Compound, Space group, System, Theory, Remark, Result
hexagonal MgHf2C, P63/mmc, "Cd substitutional on Mg (CdMg), 1 of 8 replaced", HSEsol, -, DOS within ~0.4 eV of EF 0.467 states/eV per atom
hexagonal BaMg6Zn4, P-6m2, -, DFT (LDA), doubtful, DOS within ~0.4 eV of EF 0.409 states/eV per atom
hexagonal TiCu2Al, P63/mmc, "Pt substitutional on Cu (PtCu), 1 of 16 replaced", DFT (r2SCAN), -, DOS within ~0.4 eV of EF 0.438 states/eV per atom
orthorhombic YInO3 (001), Pnma, thickness t = 5.5 Å, DFT (LDA), -, E_vac − E_CBM 4.36 eV
SrGaN, P4/nmm, "(110) surface, 10.7 Å film", hybrid DFT (HSE06), doubtful: it includes the strain energy of another functional's geometry, specific surface energy 0.46 J/m2
tetragonal HfAg (001), P4/nmm, thickness t = 6.5 Å, rev-vdW-DF2, -, work function 4.20 eV
orthorhombic CsBF4 (010), Pnma, thickness t = 8.7 Å, DFT (r2SCAN), -, E_vac − E_CBM 0.72 eV
tetragonal AgSnBi (100), I4mm, thickness t = 8.4 Å, DFT (PBEsol), -, calculated VBM–CBM gap 0.00 eV